DFT results

1. gaseous HfH4, name: hafnium tetrahydride: ωB97M-V//ωB97X-D3(BJ) E(cation//rearranged cation) − E(cation//neutral) -2.11 eV, E(anion//anion) − E(anion//neutral) -0.10 eV
2. gaseous Ta(NtBu)(NMe2), name: (tert-butylimido)(dimethylamido)tantalum: ωB97M-V//ωB97X-D3(BJ) E(cation, optimized) − E(cation, neutral geometry) -0.12 eV, E(anion//anion) − E(anion//neutral) -0.26 eV